With DFT (PBEsol), we obtain for Y4CdPdAg2 [P4/nmm] (2 + 2 superlattice) an enthalpy of formation of -0.47 eV/atom.
With WC, we obtain for MnFe2Ge [P4/mmm] an enthalpy of formation of -0.13 eV/atom.
With optB88-vdW, we obtain for tetragonal ordered Ta0.5Nb0.5RuCoAl [P-4m2] (2 + 2 superlattice) (remark: doubtful: it includes the strain energy of another functional's geometry) an enthalpy of formation of -0.50 eV/atom.
Calculations on cubic MgVIrZn [F-43m] with DFT (PBEsol) yield a computed energy gap of 0.00 eV.
Calculations on Cu2AuGaS4 [I-42m] with DFT (PBEsol) yield an enthalpy of formation of -0.32 eV/atom.
Calculations on monoclinic Ti6GeSb [C2/m] (2 + 2 superlattice) with OFR2 yield a N(E) within ~0.4 eV of E_F of 1.002 states/eV per atom.
Calculations on Ta2Zr2In2AlGa [P4mm] (2 + 2 superlattice) with r2SCAN meta-GGA yield an atomic volume of 19.0 Å³/atom.
Calculations on Nb6CoRh [P-4m2] (2 + 2 superlattice) with r2SCAN meta-GGA yield an enthalpy of formation of -0.17 eV/atom.